Computed values

Task: estimate the r2SCAN meta-GGA result for an ordered alloy with Pd on 1 of 16 Cu sites in Cu (space group Fm-3m) (neutral Cu15Pd cell of symmetry Im-3m, in tension along [110], other stresses relaxed).
Answer: interatomic distance for the most elongated Cu–Cu neighbor pair under 0% tensile strain 2.512 Å, interatomic distance for the most elongated Cu–Cu neighbor pair under 1% tensile strain 2.542 Å, interatomic distance for the most elongated Cu–Cu neighbor pair under 2.5% tensile strain 2.588 Å, interatomic distance for the most elongated Cu–Cu neighbor pair under 5% tensile strain 2.666 Å, interatomic distance for the most elongated Cu–Cu neighbor pair under 6.2% tensile strain 2.706 Å and interatomic distance for the most elongated Cu–Cu neighbor pair under 7.5% tensile strain 2.747 Å